First-principles data

| formula | system | method | remark | transition-state energy referenced to the vapor-phase reactant [eV] |
|---|---|---|---|---|
| surface reaction Ru(acac)3(ads) → Ru(acac)2(ads) + acac(ads) on Ru(0001) at an initial H coverage of 7.5 nm⁻² | 1.59 nm² cell, acac: acetylacetonate | RPBE//rev-vdW-DF2 | any barrier to entering the layer is left out; DFT didn't follow the whole path | 1.77 |